First-principles data

Y6Co4NiPd in I4/mmm, No. 139 (+1.2% [100] uniaxial strain) was studied in HISS, where its magnetic moment per atom equals 0.21 μB per atom.